Calculated properties

Task: estimate the r²SCAN result for Y at the Σ5 (001) twist grain boundary in bcc Mo (substituting for Mo 1.7 Å from the boundary plane, one solute atom per 0.99 nm²) (remark: this method missed its lab check).
Answer: impurity segregation energy with respect to the substitutional position in bulk Mo (negative = attractive) -0.97 eV